According to r²SCAN+rVV10, ZrNiF6 [Fm-3m] (remark: doubtful) has a calculated largest Eg near the Fermi energy of 3.350 eV.
According to DFT (PBEsol), the (110) surface of Pb4TeSSe2 [P4mm] (9.2 Å film) has a valence band maximum below the vacuum level of 4.39 eV.
According to DFT (PBEsol), the Nb(Zr) defect in ZrO2 [P4_2/nmc] (site fraction 1/8) has an a of 3.583 Å, a cell parameter along the c axis of 5.142 Å, a mean dopant–neighbour distance over the 4 closest atoms of 1.999 Å and a lattice volume change on a per-atom basis of -0.847 %.
In experiments on HfTiO4 (orthorhombic, Pbcn), the optical gap is 3.42 eV (film, annealed, indirect allowed transition, XPS Hf:Ti 0.38:0.62, optical absorption). According to HSEsol, the (001) surface of HfTiO4 [P-421m] (18.5 Å film) has a calculated band gap Eg of 4.03 eV.